Calculated properties

At the r2SCAN-D4/SMD//B3LYP-D4 level, the Si-O bond-breaking step in the aqueous etch of Si(CH<sub>3</sub>)(OH)<sub>2</sub>-OSiH<sub>3</sub> (cluster model of an organosilicate low-k dielectric) by water aided by ethylenediamine (3 added explicit waters, c(etchant) = 1 mol/L, along the associative path) (remark: this method missed its lab check; the change with temperature is unreliable) shows a log10 of the per-bond transition state theory rate in s⁻¹ at 80 °C in 1 M etchant of 3.0.
At the ωB97M-V/C-PCM//B3LYP-D4 level, the silicon nitride wet-etch step in which H2O cleaves the Si-N bond of the model cluster Si(NH<sub>2</sub>)F<sub>2</sub>-NHSiH<sub>3</sub> in aqueous solution (microsolvated by 3 additional waters, in pure water, associative channel) (remark: this method missed its lab check; the change with temperature is unreliable; probably overstates the barrier, as another protonated group would leave first; another path, with a much lower barrier, may be taken instead; ωB97M-V's Si-N barriers are far below those from measured etch rates) shows a log10 of the per-bond transition state theory rate in s⁻¹ at 80 °C in pure H2O of 3.8 and a log10 of the per-bond transition state theory rate in s⁻¹ at 160 °C in pure H2O of 4.3.
At the LC-ωPBE-D3(BJ)/SMD//B3LYP-D4 level, aqueous Si-N bond rupture in the Si(OSiH<sub>3</sub>)<sub>2</sub>(OH)-NHSiH<sub>3</sub> cluster model of Si oxynitride with OH⁻ as the etching species (3 added explicit waters, c(etchant) = 1 mol/L, along the associative path) (remark: this method missed its lab check; the change with temperature is unreliable; ωB97M-V's Si-N barriers are far below those from measured etch rates) shows a log10 of the per-bond transition state theory rate in s⁻¹ at 80 °C in 1 M etchant of 4.6.
At the r2SCAN-D4/SMD//B3LYP-D4 level, the aqueous oxidation of the Si-H bond of Si(SiH3)(SnH3)(OH)-H (a cluster model of SiGeSn) by H2O2 (3 further explicit waters, etchant at 1 mol/L, one-step oxidation) (remark: this method missed its lab check; the change with temperature is unreliable; B3LYP-D4 and ωB97M-V disagree, so the saddle may be misplaced; a lower path may exist) shows a log10 of the per-bond transition state theory rate in s⁻¹ at 80 °C in 1 M etchant of -0.8.
At the r2SCAN-D4/SMD//B3LYP-D4 level, Si–Si bond cleavage in the silicon cluster model Si(SiH<sub>3</sub>)<sub>2</sub>(OH)-SiH<sub>3</sub> by aqueous HO<sub>2</sub>⁻ with the O–O bond left intact (3 added explicit waters, c(etchant) = 1 mol/L, along the associative path) (remark: this method missed its lab check; the change with temperature is unreliable) shows a log10 of the per-bond transition state theory rate in s⁻¹ at 80 °C in 1 M etchant of 4.3.
According to ωB97M-V/C-PCM//B3LYP-D4, aqueous-phase Si–O bond scission in the SiO<sub>2</sub> cluster model Si(OH)<sub>3</sub>-OSiH<sub>3</sub> by HF in the presence of H<sub>3</sub>PO<sub>4</sub> (reactants plus 3 explicit H2O, preformed etchant complex conc. 1 M, associative mechanism) (remark: this method missed its lab check; the change with temperature is unreliable) has a log10 of the reaction rate per bond in 1/s from the Eyring equation at 80 °C with the preassociated etchant complex at 1 M of 2.4 and a log10 of the reaction rate per bond in 1/s from the Eyring equation at 160 °C with the preassociated etchant complex at 1 M of 2.2.
According to r2SCAN-D4/SMD//B3LYP-D4, the aqueous cleavage of the Ga-O bond of Ga(OH)2(H2O)-OZn(OH)(H2O)2 (a cluster model of an oxide of In, Ga, Zn or Sn, such as IGZO or ITO) by oxalic acid (explicit solvation by 3 further H2O, 1 mol dm⁻³ etchant, mechanism in which the metal first coordinates the new ligand) (remark: this method missed its lab check; the change with temperature is unreliable; rough, as its top isn't a saddle; the metal has fewer neighbors than in many solids, so may react far more easily than its film; the metal may hold too few waters; ωB97M-V's barriers on metals are below measured ones; forms with a further bridge, which can be much lower, were left out) has a log10 of the per-bond transition state theory rate in s⁻¹ at 80 °C in 1 M etchant of 6.4.
At the r2SCAN-D4/SMD//B3LYP-D4 level, the cleavage of the Si–N bond of the silicon nitride cluster model Si(OH)<sub>3</sub>-NH<sub>2</sub> by H<sub>3</sub>PO<sub>4</sub> in aqueous solution (4 added explicit waters, c(etchant) = 1 mol/L, along the associative path) (remark: this method missed its lab check; the change with temperature is unreliable; ωB97M-V's Si-N barriers are far below those from measured etch rates) shows a log10 of the per-bond transition state theory rate in s⁻¹ at 80 °C in 1 M etchant of 9.8 and a log10 of the per-bond transition state theory rate in s⁻¹ at 160 °C in 1 M etchant of 10.4.
At the PBE0-D3(BJ)/SMD//B3LYP-D4 level, hydrolysis of the Ge–Sn bond in the GeSn cluster model Ge(OH)<sub>3</sub>-SnH<sub>3</sub> by H2O in aqueous solution (microsolvated by 3 additional waters, in pure water, associative channel) (remark: this method missed its lab check; the change with temperature is unreliable) shows a log10 of the per-bond transition state theory rate in s⁻¹ at 80 °C in pure H2O of -7.3 and a log10 of the per-bond transition state theory rate in s⁻¹ at 160 °C in pure H2O of -5.1.
According to LC-ωPBE-D3(BJ)/SMD//B3LYP-D4, the oxidative attack of the HO<sub>2</sub>⁻ ion in water on the Si–Si bond of SiH(OH)-Si at a (100)-type edge of the hydrogen-terminated Si10 cage model of silicon (reactants plus 3 explicit H2O, etchant conc. 1 M, multistep oxidative route) (remark: this method missed its lab check; the change with temperature is unreliable) has a log10 of the per-bond transition state theory rate in s⁻¹ at 80 °C in 1 M etchant of 5.7.
At the r2SCAN-D4/SMD//B3LYP-D4 level, the oxidation of the Si–Ge bond in the SiGe cluster model Si(GeH<sub>3</sub>)(OH)<sub>2</sub>-GeH<sub>3</sub> by HO<sub>2</sub>⁻ in water (reactants plus 3 explicit H2O, etchant conc. 1 M, multistep oxidative route) (remark: this method missed its lab check; the change with temperature is unreliable; ωB97M-V's barriers for Ge and SiGe are far above those from measured etch rates) shows a log10 of the per-bond transition state theory rate in s⁻¹ at 80 °C in 1 M etchant of 6.8.
According to PBE0-D3(BJ)/SMD//B3LYP-D4, the breaking of the Si-Si bond by HF in aqueous solution (SiGeSn modeled as the cluster Si(SiH<sub>3</sub>)(SnH<sub>3</sub>)(OH)-SiH<sub>3</sub>) (3 added explicit waters, c(etchant) = 1 mol/L, along the associative path) (remark: this method missed its lab check; the change with temperature is unreliable; a structure keeps a stray imaginary mode) has a log10 of the per-bond transition state theory rate in s⁻¹ at 80 °C in 1 M etchant of -3.1.
According to ωB97M-V/C-PCM//B3LYP-D4, the oxidation of the Si–Ge bond in Si(GeH<sub>3</sub>)(OH)<sub>2</sub>-GeH<sub>3</sub> (a cluster model of SiGe) by aqueous H<sub>2</sub>O<sub>2</sub> in the presence of HF (extra explicit H2O: 3, etchant: 1 M and preassociated, oxidation: multistep) (remark: this method missed its lab check; the change with temperature is unreliable; ωB97M-V's barriers for Ge and SiGe are far above those from measured etch rates) has a log10 of the reaction rate per bond in 1/s from the Eyring equation at 80 °C with the preassociated etchant complex at 1 M of -1.3.
At the ωB97M-V/C-PCM//B3LYP-D4 level, the aqueous cleavage of the Si-O bond of SiH3-OH by HF (3 further explicit waters, etchant at 1 mol/L, associative path) (remark: this method missed its lab check; the change with temperature is unreliable) shows a log10 of the per-bond transition state theory rate in s⁻¹ at 80 °C in 1 M etchant of 2.6.
According to ωB97M-V/C-PCM//B3LYP-D4, the aqueous cleavage of the Si-C bond of SiF-CH2 at a corner of the cage Si4(CH2)6, whose other corners bear H (a cluster model of SiC) by acid hydrolysis with H3O⁺ (microsolvated by 3 additional H2O, c(etchant) = 1 mol/L, direct path without an adduct) (remark: this method missed its lab check; the change with temperature is unreliable; probably too high, as the hydronium must stay beside the bond) has a log10 of the per-bond transition state theory rate in s⁻¹ at 80 °C in 1 M etchant of -14.6 and a log10 of the per-bond transition state theory rate in s⁻¹ at 160 °C in 1 M etchant of -10.8.
According to ωB97M-V/C-PCM//B3LYP-D4, the Si–Si oxidation reaction between the HO<sub>2</sub>⁻ anion and the Si(OH)F<sub>2</sub>–SiH<sub>3</sub> molecular cluster model of silicon in water (reactants plus 3 explicit H2O, etchant conc. 1 M, multistep oxidative route) (remark: this method missed its lab check; the change with temperature is unreliable) has a log10 of the per-bond transition state theory rate in s⁻¹ at 80 °C in 1 M etchant of 7.7.
At the PBE0-D3(BJ)/SMD//B3LYP-D4 level, acid hydrolysis of the Si–F bond in Si(OH)<sub>2</sub>F-F by aqueous H<sub>3</sub>O⁺ (3 added explicit waters, c(etchant) = 1 mol/L, along the associative path) (remark: this method missed its lab check; the change with temperature is unreliable; probably too high, as the hydronium must stay beside the bond) shows a log10 of the per-bond transition state theory rate in s⁻¹ at 80 °C in 1 M etchant of -2.1 and a log10 of the per-bond transition state theory rate in s⁻¹ at 160 °C in 1 M etchant of -1.5.
At the LC-ωPBE-D3(BJ)/SMD//B3LYP-D4 level, the silicon nitride wet-etch step in which H2O cleaves the Si-N bond of the model cluster Si(NH<sub>2</sub>)F<sub>2</sub>-NH<sub>2</sub> in aqueous solution (microsolvated by 3 additional waters, in pure water, associative channel) (remark: this method missed its lab check; the change with temperature is unreliable; ωB97M-V's Si-N barriers are far below those from measured etch rates) shows a log10 of the per-bond transition state theory rate in s⁻¹ at 80 °C in pure H2O of 5.6 and a log10 of the per-bond transition state theory rate in s⁻¹ at 160 °C in pure H2O of 5.3.
At the ωB97M-V/C-PCM//B3LYP-D4 level, the aqueous oxidation of the Ge-Ge bond of Ge(SiH3)2(OH)-GeH3 (a cluster model of SiGe) by HO2⁻ (oxidation in a single elementary step, 1 molar etchant, 3 more waters included explicitly) (remark: this method missed its lab check; the change with temperature is unreliable; ωB97M-V's barriers for Ge and SiGe are far above those from measured etch rates) shows a log10 of the per-bond transition state theory rate in s⁻¹ at 80 °C in 1 M etchant of 1.4.
At the LC-ωPBE-D3(BJ)/SMD//B3LYP-D4 level, the aqueous oxidation of the Ge-H bond of GeH(GeH3)2-H (a cluster model of germanium) by peracetic acid with HF (one-step oxidation mechanism, with 3 additional explicit waters, etchant as a preformed complex at 1 M) (remark: this method missed its lab check; the change with temperature is unreliable; B3LYP-D4 and ωB97M-V disagree, so the saddle may be misplaced; ωB97M-V's barriers for Ge and SiGe are far above those from measured etch rates) shows a log10 of the reaction rate per bond in 1/s from the Eyring equation at 80 °C with the preassociated etchant complex at 1 M of -9.1.
According to DLPNO-CCSD(T)/CBS//B3LYP-D4 plus ωB97M-V/SMD solvation, the aqueous cleavage of the Ge-O bond of Ge(OH)3-OSiH3 (a cluster model of SiGe's oxide) by HCl (3 further explicit waters, etchant at 1 mol/L, its parts already together, associative path) (remark: this method missed its lab check; the change with temperature is unreliable) has a log10 of the reaction rate per bond in 1/s from the Eyring equation at 80 °C with the preassociated etchant complex at 1 M of 5.3.
At the r2SCAN-D4/SMD//B3LYP-D4 level, the wet-etch step in which H<sub>2</sub>SO<sub>4</sub> in water breaks the Al-N bond of the AlN cluster model Al(OH)<sub>2</sub>(H<sub>2</sub>O)-NHAl(OH)<sub>2</sub>(H<sub>2</sub>O) (1 M pre-complexed etchant, +3 explicit H2O, new metal-ligand bond forms first) (remark: this method missed its lab check; the change with temperature is unreliable; the metal has fewer neighbors than in many solids, so may react far more easily than its film; the metal may hold too few waters; ωB97M-V's barriers on metals are below measured ones; forms with a further bridge, which can be much lower, were left out) shows a log10 of the reaction rate per bond in 1/s from the Eyring equation at 80 °C with the preassociated etchant complex at 1 M of 0.1 and a log10 of the reaction rate per bond in 1/s from the Eyring equation at 160 °C with the preassociated etchant complex at 1 M of 2.7.
According to r2SCAN-D4/SMD//B3LYP-D4, the oxidation of the Si–Ge bond in the SiGe cluster model SiH(GeH<sub>3</sub>)(OH)-GeH<sub>3</sub> by HO<sub>2</sub>⁻ in water (reactants plus 3 explicit H2O, etchant conc. 1 M, multistep oxidative route) (remark: this method missed its lab check; the change with temperature is unreliable; ωB97M-V's barriers for Ge and SiGe are far above those from measured etch rates) has a log10 of the per-bond transition state theory rate in s⁻¹ at 80 °C in 1 M etchant of 7.1.
At the DLPNO-CCSD(T)/CBS//B3LYP-D4 plus ωB97M-V/SMD solvation level, the oxidation of the Ga–As bond in the GaAs cluster model Ga(OH)<sub>2</sub>(H<sub>2</sub>O)-AsH<sub>2</sub> by H<sub>2</sub>O<sub>2</sub> in aqueous solution (reactants plus 3 explicit H2O, etchant conc. 1 M, multistep oxidative route) (remark: this method missed its lab check; the change with temperature is unreliable; B3LYP-D4 and ωB97M-V disagree, so the saddle may be misplaced; the metal has fewer neighbors than in many solids, so may react far more easily than its film; the metal may hold too few waters; ωB97M-V's barriers on metals are below measured ones) shows a log10 of the per-bond transition state theory rate in s⁻¹ at 80 °C in 1 M etchant of -3.1.